Simulation summary

Crystal	System	Functional	Remark	Result
amorphous form of InGaZnO$_{4}$	O atom (neighbours Zn at 1.90 Å (which has 3 O), In at 2.08 Å (5 O), In at 2.12 Å (6 O); 2.55 Å from the defect) at interstitial H (charge 0; as H on metal; nearest metals Zn at 1.7 Å, Zn at 2.0 Å, Ga at 2.7 Å, Zn at 2.9 Å and In at 3.2 Å)	r²SCAN	a learned potential made the glass; this form is never the stable one in HSE06	net s spin on the atom (in its PAW sphere) 0.003 electrons; net p spin on the atom (in its PAW sphere) 0.098 electrons
amorphous In-Ga-Zn oxide (In:Ga:Zn = 4:2:3)	In atom (neighbours O at 2.05, 2.08, 2.11, 2.20 and 2.22 Å; H at 2.18 Å; nearest metal Ga at 3.23 Å; 2.18 Å from the defect) at interstitial H (charge 0; as H on metal; nearest metals In at 2.0 Å, In at 2.2 Å, Ga at 2.3 Å, In at 2.5 Å and In at 3.3 Å)	LAK on r²SCAN geometries	a learned potential made the glass; this form is never the stable one in HSE06	net s spin on the atom (in its PAW sphere) -0.006 electrons; net p spin on the atom (in its PAW sphere) -0.008 electrons; net d spin on the atom (in its PAW sphere) 0.001 electrons
a-InGaZnO (In:Ga:Zn = 1:1:4)	Zn atom (neighbours O at 1.88, 1.91 and 1.93 Å; nearest metal Zn at 2.87 Å; 2.27 Å from the defect) at an O vacancy (charge +1; the missing O was bonded to 4 Zn; nearest metals Zn at 1.9 Å, Zn at 2.1 Å, Zn at 2.3 Å, Zn at 3.1 Å and In at 3.5 Å)	HSE06 on r²SCAN geometries	a learned potential made the glass; this form is never the stable one in HSE06	net s spin on the atom (in its PAW sphere) 0.003 electrons; net p spin on the atom (in its PAW sphere) 0.009 electrons; net d spin on the atom (in its PAW sphere) 0.012 electrons
a-InGaZnO (In:Ga:Zn = 5:1:3)	In atom (neighbours O at 2.06, 2.09, 2.13, 2.19 and 2.34 Å; nearest metal Zn at 3.13 Å; 4.54 Å from the defect) at an O vacancy (charge +1; the missing O was bonded to 2 In and 2 Zn; nearest metals Zn at 2.0 Å, Zn at 2.0 Å, In at 2.5 Å, In at 2.7 Å and Zn at 2.8 Å)	HSE06 on r²SCAN geometries	a learned potential made the glass; it may ionize in a larger cell; this form is never the stable one in HSE06	net s spin on the atom (in its PAW sphere) 0.004 electrons; net p spin on the atom (in its PAW sphere) 0.001 electrons; net d spin on the atom (in its PAW sphere) 0.001 electrons
amorphous Ga-Zn oxide (Ga:Zn = 2:1)	O atom (neighbours Ga at 1.82 Å (which has 4 O), Ga at 1.89 Å (3 O), Zn at 1.99 Å (4 O); 2.87 Å from the defect) at an O vacancy holding one H (charge 0; as H on metal; the missing O was bonded to 2 Ga and 1 Zn; nearest metals Ga at 1.8 Å, Ga at 2.1 Å, Zn at 2.4 Å, Ga at 3.6 Å and Ga at 3.6 Å)	HSE06 on r²SCAN geometries	a learned potential made the glass; it may ionize in a larger cell; this form is never the stable one in HSE06	net s spin on the atom (in its PAW sphere) 0.014 electrons; net p spin on the atom (in its PAW sphere) 0.035 electrons
amorphous InZnO_x (In/Zn = 1/3)	In atom (neighbours O at 2.09, 2.13, 2.14, 2.16 and 2.17 Å; nearest metal Zn at 3.05 Å; 5.27 Å from the defect) at an O vacancy (charge +1; the missing O was bonded to 2 In and 2 Zn; nearest metals In at 1.8 Å, Zn at 2.3 Å, In at 2.6 Å, Zn at 3.2 Å and Zn at 3.3 Å)	r²SCAN	a learned potential made the glass; it may ionize in a larger cell; this form is never the stable one in HSE06	net s spin on the atom (in its PAW sphere) 0.002 electrons; net p spin on the atom (in its PAW sphere) 0.002 electrons; net d spin on the atom (in its PAW sphere) 0.000 electrons
amorphous GaZnO_x (Ga/Zn = 1/5)	O atom (neighbours Ga at 1.87 Å (which has 4 O), Zn at 1.93 Å (3 O), Zn at 2.00 Å (3 O), Zn at 2.11 Å (4 O); 2.87 Å from the defect) at an O vacancy (charge +1; the missing O was bonded to 4 Zn; nearest metals Zn at 1.8 Å, Zn at 2.1 Å, Zn at 2.3 Å, Zn at 2.5 Å and Zn at 3.4 Å)	LAK on r²SCAN geometries	a learned potential made the glass; this form is never the stable one in HSE06	net s spin on the atom (in its PAW sphere) 0.008 electrons; net p spin on the atom (in its PAW sphere) 0.055 electrons
a-InGaZnO (In:Ga:Zn = 1:2:1)	Ga atom (neighbours O at 1.84, 1.85 and 1.91 Å; nearest metal Zn at 2.71 Å; 1.87 Å from the defect) with the most spin in its sphere at an O vacancy (charge +1; the missing O was bonded to 2 In and 1 Ga; nearest metals Ga at 1.9 Å, In at 2.2 Å, In at 2.3 Å, Zn at 2.9 Å and In at 3.7 Å)	HSE06 on r²SCAN geometries	a learned potential made the glass; this form is never the stable one in HSE06	net s spin on the atom (in its PAW sphere) 0.086 electrons; net p spin on the atom (in its PAW sphere) 0.089 electrons; net d spin on the atom (in its PAW sphere) 0.008 electrons
a-InGaZnO (In:Ga:Zn = 2:3:1)	Zn atom (neighbours O at 1.90, 1.99, 2.00 and 2.11 Å; nearest metal Ga at 2.82 Å; 5.11 Å from the defect) at an O vacancy (charge +1; the missing O was bonded to 1 In, 1 Ga and 1 Zn; nearest metals In at 1.9 Å, Zn at 2.3 Å, Ga at 2.6 Å, In at 3.0 Å and In at 3.2 Å)	r²SCAN	a learned potential made the glass; this form is never the stable one in HSE06	net s spin on the atom (in its PAW sphere) 0.003 electrons; net p spin on the atom (in its PAW sphere) 0.001 electrons; net d spin on the atom (in its PAW sphere) 0.001 electrons
amorphous form of Ga$_{2}$O$_{3}$	Ga atom (neighbours O at 1.85, 1.86, 1.87 and 1.96 Å; nearest metal Ga at 3.03 Å; 2.27 Å from the defect) at an O vacancy (charge +1; the missing O was bonded to 3 Ga; nearest metals Ga at 1.7 Å, Ga at 2.3 Å, Ga at 3.1 Å, Ga at 3.3 Å and Ga at 3.6 Å)	r²SCAN	a learned potential made the glass; this form is never the stable one in HSE06	net s spin on the atom (in its PAW sphere) -0.001 electrons; net p spin on the atom (in its PAW sphere) 0.002 electrons; net d spin on the atom (in its PAW sphere) 0.006 electrons
a-InGaZnO (In:Ga:Zn = 3:1:1)	In atom (neighbours O at 2.15, 2.18, 2.18, 2.20, 2.23 and 2.41 Å; nearest metal Zn at 3.11 Å; 5.15 Å from the defect) at an O vacancy (charge +1; the missing O was bonded to 2 In and 1 Zn; nearest metals In at 1.5 Å, In at 2.5 Å, Zn at 2.7 Å, Ga at 3.2 Å and In at 3.5 Å)	r²SCAN	a learned potential made the glass; this form is never the stable one in HSE06	net s spin on the atom (in its PAW sphere) 0.003 electrons; net p spin on the atom (in its PAW sphere) 0.002 electrons; net d spin on the atom (in its PAW sphere) 0.001 electrons
amorphous In-Ga-Zn oxide (In:Ga:Zn = 1:3:6)	H atom (neighbours Ga at 1.77 Å (which has 3 O), Zn at 1.86 Å (3 O), Zn at 2.02 Å (3 O); nearest O at 2.70 and 2.73 Å) at an O vacancy holding one H (charge 0; as H on metal; the missing O was bonded to 1 Ga and 3 Zn; nearest metals Ga at 1.8 Å, Zn at 1.9 Å, Zn at 2.2 Å, Zn at 2.7 Å and Zn at 3.3 Å)	r²SCAN	a learned potential made the glass; this form is never the stable one in HSE06	net s spin on the atom (in its PAW sphere) 0.001 electrons
amorphous In-Ga-Zn oxide (In:Ga:Zn = 2:1:1)	In atom (neighbours O at 2.04, 2.14, 2.15, 2.33 and 2.38 Å; nearest metal Ga at 3.22 Å; 4.68 Å from the defect) at interstitial H (charge 0; as H on metal; nearest metals In at 1.9 Å, Ga at 2.5 Å, In at 3.0 Å, Zn at 3.2 Å and In at 3.3 Å)	HSE06 on r²SCAN geometries	a learned potential made the glass; the structure isn't a minimum in HSE06; this form is never the stable one in HSE06	net s spin on the atom (in its PAW sphere) -0.003 electrons; net p spin on the atom (in its PAW sphere) -0.001 electrons; net d spin on the atom (in its PAW sphere) 0.001 electrons
amorphous GaZnO_x (Ga/Zn = 5/1)	O atom (neighbours Ga at 1.88 Å (which has 4 O), Ga at 1.89 Å (3 O), Ga at 1.95 Å (5 O); 3.02 Å from the defect) at an O vacancy (charge +1; the missing O was bonded to 2 Ga and 1 Zn; nearest metals Ga at 1.9 Å, Ga at 2.0 Å, Zn at 2.5 Å, Ga at 3.0 Å and Ga at 3.2 Å)	r²SCAN	a learned potential made the glass; this form is never the stable one in HSE06	net s spin on the atom (in its PAW sphere) 0.007 electrons; net p spin on the atom (in its PAW sphere) 0.040 electrons
amorphous GaZnO_x (Ga/Zn = 1/2)	O atom (neighbours Ga at 1.83 Å (which has 4 O), Zn at 1.93 Å (4 O), Zn at 2.00 Å (4 O); 2.56 Å from the defect) at interstitial H (charge 0; as H on metal; nearest metals Zn at 1.9 Å, Zn at 1.9 Å, Zn at 2.8 Å, Ga at 2.9 Å and Ga at 3.4 Å)	r²SCAN	a learned potential made the glass; the structure isn't a minimum in HSE06; this form is never the stable one in HSE06	net s spin on the atom (in its PAW sphere) 0.001 electrons; net p spin on the atom (in its PAW sphere) 0.043 electrons
amorphous In-Ga-Zn oxide (In:Ga:Zn = 1:1:2)	Ga atom (neighbours O at 1.83, 1.83, 1.85 and 1.89 Å; nearest metal Ga at 2.87 Å; 2.71 Å from the defect) at interstitial H (charge 0; as H on metal; nearest metals Zn at 1.8 Å, Ga at 2.7 Å, Zn at 2.9 Å, In at 2.9 Å and In at 3.2 Å)	LAK on r²SCAN geometries	a learned potential made the glass; the structure isn't a minimum in HSE06; this form is never the stable one in HSE06	net s spin on the atom (in its PAW sphere) -0.002 electrons; net p spin on the atom (in its PAW sphere) -0.003 electrons; net d spin on the atom (in its PAW sphere) 0.000 electrons
amorphous In-Ga oxide (In:Ga = 1:2)	O atom (neighbours Ga at 1.84 Å (which has 3 O), Ga at 1.88 Å (4 O), Ga at 2.01 Å (5 O); 3.0 Å from the defect) at an O vacancy (charge +1; the missing O was bonded to 3 Ga; nearest metals Ga at 2.0 Å, Ga at 2.1 Å, Ga at 2.4 Å, Ga at 2.8 Å and Ga at 3.3 Å)	r²SCAN	a learned potential made the glass; this form is never the stable one in HSE06	net s spin on the atom (in its PAW sphere) 0.005 electrons; net p spin on the atom (in its PAW sphere) 0.039 electrons
amorphous InZnO_x (In/Zn = 1/2)	In atom (neighbours O at 2.10, 2.13, 2.17, 2.17, 2.48 and 2.50 Å; nearest metal Zn at 3.10 Å; 4.75 Å from the defect) at an O vacancy (charge +1; the missing O was bonded to 2 In and 1 Zn; nearest metals Zn at 1.7 Å, In at 2.1 Å, In at 2.1 Å, Zn at 2.9 Å and Zn at 3.2 Å)	LAK on r²SCAN geometries	a learned potential made the glass; this form is never the stable one in HSE06	net s spin on the atom (in its PAW sphere) 0.002 electrons; net p spin on the atom (in its PAW sphere) 0.002 electrons; net d spin on the atom (in its PAW sphere) 0.000 electrons
a-InGaZnO (In:Ga:Zn = 5:1:6)	In atom (neighbours O at 2.10, 2.12, 2.20, 2.35, 2.37 and 2.39 Å; nearest metal Zn at 3.06 Å; 5.04 Å from the defect) at interstitial H (charge 0; as H on metal; nearest metals Zn at 1.7 Å, Zn at 1.8 Å, Ga at 2.9 Å, In at 3.0 Å and Zn at 3.1 Å)	LAK on r²SCAN geometries	a learned potential made the glass; the structure isn't a minimum in HSE06; this form is never the stable one in HSE06	net s spin on the atom (in its PAW sphere) -0.002 electrons; net p spin on the atom (in its PAW sphere) -0.001 electrons; net d spin on the atom (in its PAW sphere) 0.001 electrons
a-InGaZnO (In:Ga:Zn = 4:1:1)	In atom (neighbours O at 2.09, 2.10, 2.16, 2.17 and 2.18 Å; nearest metal Zn at 2.94 Å; 3.63 Å from the defect) at interstitial H (charge 0; as H on metal; nearest metals Zn at 1.7 Å, In at 2.5 Å, In at 2.7 Å, Zn at 2.9 Å and In at 3.1 Å)	LAK on r²SCAN geometries	a learned potential made the glass; the structure isn't a minimum in HSE06; this form is never the stable one in HSE06	net s spin on the atom (in its PAW sphere) -0.002 electrons; net p spin on the atom (in its PAW sphere) -0.001 electrons; net d spin on the atom (in its PAW sphere) 0.000 electrons
amorphous InGaO_x (In/Ga = 1/5)	Ga atom (neighbours O at 1.80, 1.82, 1.85 and 1.90 Å; nearest metal Ga at 3.00 Å; 3.07 Å from the defect) at interstitial H (charge 0; as unbonded H; nearest metals Ga at 2.2 Å, Ga at 2.9 Å, Ga at 3.0 Å, Ga at 3.1 Å and Ga at 3.1 Å)	HSE06 on r²SCAN geometries	a learned potential made the glass; this form is never the stable one in HSE06	net s spin on the atom (in its PAW sphere) -0.001 electrons; net p spin on the atom (in its PAW sphere) -0.001 electrons; net d spin on the atom (in its PAW sphere) 0.000 electrons
a-InGaZnO (In:Ga:Zn = 2:1:3)	In atom (neighbours O at 2.08, 2.12, 2.19, 2.29 and 2.40 Å; nearest metal Zn at 3.35 Å; 4.86 Å from the defect) at an O vacancy (charge +1; the missing O was bonded to 1 Ga and 3 Zn; nearest metals Ga at 1.8 Å, Zn at 1.9 Å, Zn at 2.4 Å, Zn at 2.4 Å and Zn at 3.3 Å)	LAK on r²SCAN geometries	a learned potential made the glass; it may ionize in a larger cell; this form is never the stable one in HSE06	net s spin on the atom (in its PAW sphere) 0.003 electrons; net p spin on the atom (in its PAW sphere) 0.002 electrons; net d spin on the atom (in its PAW sphere) 0.001 electrons
amorphous In-Ga-Zn oxide (In:Ga:Zn = 1:4:1)	Ga atom (neighbours O at 1.86, 1.89, 2.01 and 2.27 Å; nearest metal Zn at 3.00 Å; 1.81 Å from the defect) with the most spin in its sphere at an O vacancy holding one H (charge 0; as H on metal; the missing O was bonded to 2 Ga and 1 Zn; nearest metals Ga at 1.8 Å, Ga at 2.0 Å, Zn at 2.1 Å, Ga at 2.9 Å and Ga at 3.6 Å)	r²SCAN	a learned potential made the glass; it may ionize in a larger cell; this form is never the stable one in HSE06	net s spin on the atom (in its PAW sphere) 0.191 electrons; net p spin on the atom (in its PAW sphere) 0.106 electrons; net d spin on the atom (in its PAW sphere) -0.001 electrons
a-InGaZnO (In:Ga:Zn = 1:3:2)	O atom (neighbours Ga at 1.90 Å (which has 3 O), Ga at 1.92 Å (5 O), Zn at 2.04 Å (4 O); 3.08 Å from the defect) at an O vacancy holding one H (charge 0; as H on metal; the missing O was bonded to 2 Ga and 1 Zn; nearest metals Ga at 1.6 Å, Ga at 1.9 Å, Zn at 2.2 Å, Ga at 3.2 Å and Ga at 3.3 Å)	HSE06 on r²SCAN geometries	a learned potential made the glass; this form is never the stable one in HSE06	net s spin on the atom (in its PAW sphere) 0.006 electrons; net p spin on the atom (in its PAW sphere) 0.082 electrons